DFT results

Compound; Symmetry; Case; Functional; Remark; Surface energy σ [J/m2]
CoAg₂Al₂; R3m; (11-20)-oriented surface, d_slab = 8.4 Å; HSE06; doubtful: it includes the strain energy of another functional's geometry; 1.0
MgV2O6; C2/c; (001) surface, 10.8 Å film; SevenNet-l3i5 (machine-learned potential); -; 0.7
Ni5Sn; Cmmm; (100) surface, 5.5 Å film; PBEsol; -; 2.1
Sc₄AgZn₂Al; R-3m; (10-10)-oriented surface, d_slab = 5.5 Å; HSE06; doubtful: it includes the strain energy of another functional's geometry; 1.5
La₄CoBi₂; I4/mmm; (100)-oriented surface, d_slab = 5.0 Å; SevenNet-l3i5 (machine-learned potential); -; 0.4
Ru₂Co; P-3m1; (0001)-oriented surface, d_slab = 18.9 Å; MS-B86bl; doubtful: it includes the strain energy of another functional's geometry; 2.8
In₅NAs₃Sb; R3m; (11-20)-oriented surface, d_slab = 8.4 Å; SG4; doubtful: it includes the strain energy of another functional's geometry; 0.3
L12 Fe3Ga; Pm-3m; (311) surface, 5.4 Å film; r2SCAN+rVV10; doubtful: it includes the strain energy of another functional's geometry; 2.6